Calculated properties

1. Cl2Hg2Sn (space group No. 166): r²SCAN+rVV10 n(Hg 5d) per atom summed over filled states 10, band center ε_5d − E_VBM of occupied Hg states -5.21 eV, n(Sn 5s) per atom summed over filled states 2.0, band center ε_5s − E_VBM of occupied Sn states -5.71 eV, n(Sn 5p) per atom summed over filled states 1.3, n(Cl 3p) per atom summed over filled states 5.4
2. F4La2S (space group No. 166): DFT-r2SCAN n(F 2p) per atom summed over filled states 5.5, band center ε_2p − E_VBM of occupied F states -4.30 eV
3. GeLaSeY (space group No. 160): r²SCAN+rVV10 n(La 5d) per atom summed over filled states 2.0, n(La 4f) per atom summed over filled states 0.2, occupied La 4f band centre relative to E_F -1.43 eV, n(Y 4d) per atom summed over filled states 1.9, n(Ge 4s) per atom summed over filled states 1.4, occupied Ge 4s band centre relative to E_F -7.41 eV
4. Hf6RhSb2 (space group No. 189): DFT-r2SCAN n(Hf 5d) per atom summed over filled states 3.1, occupied Hf 5d band centre relative to E_F -2.03 eV, n(Rh 4d) per atom summed over filled states 8.2, occupied Rh 4d band centre relative to E_F -3.46 eV, n(Sb 5s) per atom summed over filled states 1.4, occupied Sb 5s band centre relative to E_F -10.58 eV
5. F5Mn2 (space group No. 15): r²SCAN+U n(Mn 3d) per atom summed over filled states 4.9, occupied Mn 3d band centre relative to E_F -3.35 eV, n(F 2p) per atom summed over filled states 5.7, occupied F 2p band centre relative to E_F -4.63 eV
6. CCrGaMn (space group No. 160): DFT-r2SCAN n(Cr 3d) per atom summed over filled states 5.1, occupied Cr 3d band centre relative to E_F -2.64 eV, n(Mn 3d) per atom summed over filled states 5.6, occupied Mn 3d band centre relative to E_F -3.09 eV, n(Ga 4s) per atom summed over filled states 1.1, occupied Ga 4s band centre relative to E_F -6.86 eV
7. AtBr3Tl4 (space group No. 65): r²SCAN+rVV10 n(Tl 6s) per atom summed over filled states 2.0, band center ε_6s − E_VBM of occupied Tl states -4.25 eV, n(Tl 6p) per atom summed over filled states 0.9, n(At 6p) per atom summed over filled states 5.1, band center ε_6p − E_VBM of occupied At states -1.59 eV, n(Br 4p) per atom summed over filled states 5.4
8. Ba2HfO6Th (space group No. 87): DFT-r2SCAN n(Ba 5p) per atom summed over filled states 5.9, band center ε_5p − E_VBM of occupied Ba states -10.90 eV, n(Th 6d) per atom summed over filled states 1.6, band center ε_6d − E_VBM of occupied Th states -2.38 eV, n(Th 5f) per atom summed over filled states 0.7, band center ε_5f − E_VBM of occupied Th states -1.30 eV
9. Hf2Ni2P4Pd2Ti (space group No. 6): DFT-r2SCAN n(Pd 4d) per atom summed over filled states 9.2, occupied Pd 4d band centre relative to E_F -4.12 eV, n(P 3p) per atom summed over filled states 3.8, occupied P 3p band centre relative to E_F -4.64 eV
10. Li2Tl2IrO6 (space group C2/m): DFT-r2SCAN n(O 2p) per atom summed over filled states 4.9, occupied O 2p band centre relative to E_F -3.76 eV
11. PbVO3Cl (space group Pnma): r²SCAN+rVV10 n(O 2p) per atom summed over filled states 4.7, band center ε_2p − E_VBM of occupied O states -2.58 eV, n(Cl 3p) per atom summed over filled states 5.4, band center ε_3p − E_VBM of occupied Cl states -1.35 eV
12. BaCuOsO5 (space group C2/c): r²SCAN+U n(Ba 5p) per atom summed over filled states 5.9, occupied Ba 5p band centre relative to E_F -11.72 eV, n(Cu 3d) per atom summed over filled states 9.6, occupied Cu 3d band centre relative to E_F -2.36 eV, n(Os 5d) per atom summed over filled states 5.0, occupied Os 5d band centre relative to E_F -5.98 eV
13. C10H4Cl5NO2S (space group No. 2): r²SCAN+rVV10 n(N 2p) per atom summed over filled states 1.9, band center ε_2p − E_VBM of occupied N states -7.82 eV, n(S 3p) per atom summed over filled states 3.7, band center ε_3p − E_VBM of occupied S states -3.12 eV, n(Cl 3p) per atom summed over filled states 5.0, band center ε_3p − E_VBM of occupied Cl states -3.29 eV
14. m = 4 monophosphate tungsten bronze O8PW2: r²SCAN+U n(W 5d) per atom summed over filled states 3.1, occupied W 5d band centre relative to E_F -6.40 eV, n(P 3p) per atom summed over filled states 1.0, occupied P 3p band centre relative to E_F -7.74 eV, n(O 2p) per atom summed over filled states 4.9, occupied O 2p band centre relative to E_F -5.32 eV
15. Mn3Ni2Si (space group Fd-3m): DFT-r2SCAN n(Mn 3d) per atom summed over filled states 5.6, occupied Mn 3d band centre relative to E_F -3.20 eV, n(Ni 3d) per atom summed over filled states 8.9, occupied Ni 3d band centre relative to E_F -2.54 eV, n(Si 3p) per atom summed over filled states 3.4, occupied Si 3p band centre relative to E_F -4.58 eV
16. AlCu2Pt (space group No. 119): DFT-r2SCAN n(Cu 3d) per atom summed over filled states 9.7, occupied Cu 3d band centre relative to E_F -3.29 eV, n(Pt 5d) per atom summed over filled states 9.1, occupied Pt 5d band centre relative to E_F -4.03 eV, n(Al 3p) per atom summed over filled states 2.5, occupied Al 3p band centre relative to E_F -4.49 eV
17. GaMg5Sc6 (space group No. 65): DFT-r2SCAN n(Sc 3d) per atom summed over filled states 2.0, occupied Sc 3d band centre relative to E_F -1.04 eV, n(Ga 4s) per atom summed over filled states 1.4, occupied Ga 4s band centre relative to E_F -6.35 eV, n(Ga 4p) per atom summed over filled states 3.1, occupied Ga 4p band centre relative to E_F -2.07 eV
18. LiGaSi2O6 (space group C2/c): DFT-r2SCAN n(O 2p) per atom summed over filled states 5.1, band center ε_2p − E_VBM of occupied O states -2.52 eV
19. MnPdRhSn (space group No. 119): DFT-r2SCAN n(Mn 3d) per atom summed over filled states 5.5, occupied Mn 3d band centre relative to E_F -3.43 eV, n(Rh 4d) per atom summed over filled states 8.6, occupied Rh 4d band centre relative to E_F -2.65 eV, n(Pd 4d) per atom summed over filled states 9.4, occupied Pd 4d band centre relative to E_F -3.78 eV
20. Bi2Sn6Sr (space group No. 12): r²SCAN+rVV10 n(Bi 6p) per atom summed over filled states 3.3, occupied Bi 6p band centre relative to E_F -2.54 eV
21. RbNa2SbBr6 (space group R3): r²SCAN+rVV10 n(Rb 4p) per atom summed over filled states 6.0, band center ε_4p − E_VBM of occupied Rb states -9.58 eV, n(Sb 5s) per atom summed over filled states 2.0, band center ε_5s − E_VBM of occupied Sb states -7.32 eV, n(Sb 5p) per atom summed over filled states 2.1, n(Br 4p) per atom summed over filled states 5.5
22. ZnAl2Se2S2 (space group Pm): DFT-r2SCAN n(Zn 3d) per atom summed over filled states 10, band center ε_3d − E_VBM of occupied Zn states -6.89 eV, n(Al 3p) per atom summed over filled states 1.6, n(Se 4p) per atom summed over filled states 4.8, band center ε_4p − E_VBM of occupied Se states -2.92 eV, n(S 3p) per atom summed over filled states 4.8
23. Ca3Ga2Rh4 (space group No. 12): DFT-r2SCAN n(Rh 4d) per atom summed over filled states 8.6, occupied Rh 4d band centre relative to E_F -2.13 eV, n(Ga 4s) per atom summed over filled states 1.3, occupied Ga 4s band centre relative to E_F -6.74 eV, n(Ga 4p) per atom summed over filled states 2.3, occupied Ga 4p band centre relative to E_F -2.86 eV
24. CmBN2 (space group No. 167): DFT-r2SCAN n(N 2p) per atom summed over filled states 4.1, band center ε_2p − E_VBM of occupied N states -2.81 eV